{"formula": "reaction Sc(Me-amd)Cp2(g) + SiH3CH3(g) → ScSi(s) + 5/2 CpH(g) + 3/2 HCN(g) + 9/4 H2(g) + 1/4 N2(g) + CH4(g)", "case": "Me-amd: N,N'-dimethylacetamidinate", "xc": "ωB97M-V with measured sublimation enthalpies and rev-vdW-DF2's formation energy of the solid", "remark": "this method missed its lab check", "enthalpy change of the reaction at 298 K [eV]": 5.00}
{"formula": "reaction W(CO)6(g) + 9/2 N2H4(g) → W(s) + 6 HCN(g) + 3/2 N2(g) + 6 H2O(g)", "xc": "ωB97M-V with measured sublimation enthalpies", "remark": "this method missed its lab check", "enthalpy change of the reaction at 298 K [eV]": -1.23}